Computed values

α-quartz SiO2(10-10) with 7.6 vicinal silanols per nm², ordered monolayer of the aminosilane C14H16F17NSi (O-H* + R-SiMe2(NMe2) → O-SiMe2R* + HNMe2, R = 1H,1H,2H,2H-perfluorodecyl), 2.55 molecules per nm², 2 per cell / rev-vdW-DF2 (remark: this kind of calculation missed its lab check) / molecular layer thickness, taken as the vertical distance from the uncoated surface's top atom to the layer's top atom, H not counted: 12.0 Å
uncoated TiN(100) substrate, ordered monolayer of the phosphonic acid C11H23O3P (R-PO(OH)2 → RPO3H* + ½ H2, R = undec-10-enyl), 3.74 molecules per nm², 1 per cell / rev-vdW-DF2 (remark: this kind of calculation missed its lab check) / molecular layer thickness, taken as the vertical distance from the uncoated surface's top atom to the layer's top atom, H not counted: 12.0 Å
clean Cu(100), ordered monolayer of the alkyne C8H6 (R-C≡CH → RCC* + ½ H2, R = phenyl), 5.26 molecules per nm², 2 per cell / rev-vdW-DF2 (remark: this kind of calculation missed its lab check) / molecular layer thickness, taken as the vertical distance from the uncoated surface's top atom to the layer's top atom, H not counted: 6.0 Å
bare CoSi2(111), ending in a Si-Co-Si trilayer, ordered monolayer of the amine C8H19N (R-NH2 → RNH2*, R = octyl), 5.47 molecules per nm², 2 per cell / rev-vdW-DF2 (remark: this kind of calculation missed its lab check; not every molecule is bonded to the surface) / molecular layer thickness, taken as the vertical distance from the uncoated surface's top atom to the layer's top atom, H not counted: 10.7 Å
hexagonal La2O3, clean (0001) surface, ordered monolayer of the thiol C8H18S (R-SH → RS* + H*, R = octyl, H* on a surface anion), 2.99 molecules per nm², 2 per cell / rev-vdW-DF2 (remark: this kind of calculation missed its lab check; includes a rearrangement of the surface) / molecular layer thickness, taken as the vertical distance from the uncoated surface's top atom to the layer's top atom, H not counted: 7.9 Å
uncoated RuAl(110) substrate, ordered monolayer of the amine C10H6F17N (R-NH2 → RNH2*, R = 1H,1H,2H,2H-perfluorodecyl), 2.28 molecules per nm², 2 per cell / rev-vdW-DF2 (remark: this kind of calculation missed its lab check; r2SCAN+rVV10's magnetism here may be an artefact) / molecular layer thickness, taken as the vertical distance from the uncoated surface's top atom to the layer's top atom, H not counted: 10.4 Å
bare tetragonal SrTiO3(001), TiO2-ended, ordered monolayer of the alcohol C10H5F17O (R-OH → RO* + H*, R = 1H,1H,2H,2H-perfluorodecyl, H* on a surface anion), 2.2 molecules per nm², 2 per cell / rev-vdW-DF2 (remark: this kind of calculation missed its lab check) / molecular layer thickness, taken as the vertical distance from the uncoated surface's top atom to the layer's top atom, H not counted: 10.5 Å
uncoated GaN(10-10) substrate, ordered monolayer of the phosphonic acid C4H11O3P (R-PO(OH)2 → RPO3H* + H*, R = butyl, H* on a surface anion), 4.06 molecules per nm², 2 per cell / rev-vdW-DF2 (remark: this kind of calculation missed its lab check; protons moved, so the layer isn't quite the equation's product) / molecular layer thickness, taken as the vertical distance from the uncoated surface's top atom to the layer's top atom, H not counted: 7.3 Å
clean Al(111), ordered monolayer of the thiol C6HF5S (R-SH → RS* + ½ H2, R = pentafluorophenyl), 3.63 molecules per nm², 2 per cell / rev-vdW-DF2 (remark: this kind of calculation missed its lab check) / molecular layer thickness, taken as the vertical distance from the uncoated surface's top atom to the layer's top atom, H not counted: 6.8 Å
bare β-Ga2O3(010), ordered monolayer of the phosphonic acid C10H6F17O3P (R-PO(OH)2 → RPO3H* + H*, R = 1H,1H,2H,2H-perfluorodecyl, H* on a surface anion), 2.91 molecules per nm², 2 per cell / rev-vdW-DF2 (remark: this kind of calculation missed its lab check; protons moved, so the layer isn't quite the equation's product; includes a rearrangement of the surface) / molecular layer thickness, taken as the vertical distance from the uncoated surface's top atom to the layer's top atom, H not counted: 12.8 Å
clean Au(111), ordered monolayer of the phosphonic acid C12H24F3O3P (R-PO(OH)2 → RPO3H* + ½ H2, R = 12,12,12-trifluorododecyl), 4.58 molecules per nm², 1 per cell / rev-vdW-DF2 (remark: this kind of calculation missed its lab check; without the herringbone reconstruction) / molecular layer thickness, taken as the vertical distance from the uncoated surface's top atom to the layer's top atom, H not counted: 16.7 Å
clean wurtzite ZnO(10-10), ordered monolayer of the phosphonic acid C6H7O3P (R-PO(OH)2 → RPO3H* + H*, R = phenyl, H* on a surface anion), 2.98 molecules per nm², 1 per cell / rev-vdW-DF2 (remark: this kind of calculation missed its lab check) / molecular layer thickness, taken as the vertical distance from the uncoated surface's top atom to the layer's top atom, H not counted: 6.8 Å
bare Ti(0001), ordered monolayer of the phosphonic acid C18H39O3P (R-PO(OH)2 → RPO3H* + ½ H2, R = octadecyl), 4.49 molecules per nm², 1 per cell / rev-vdW-DF2 (remark: this kind of calculation missed its lab check; r2SCAN+rVV10's magnetism here may be an artefact; without spin, though the layer may be magnetic) / molecular layer thickness, taken as the vertical distance from the uncoated surface's top atom to the layer's top atom, H not counted: 21.0 Å